Calculated properties

Calculations on KVO3 (Pbcm) with DFT-r2SCAN yield an electronic permittivity of 3.15, a lowest optical vibration of 43 cm⁻¹, a highest vibration at Γ, with the longitudinal shift of 1017 cm⁻¹ and a width of negative permittivity between 770 and 1250 cm⁻¹ of 0 cm⁻¹.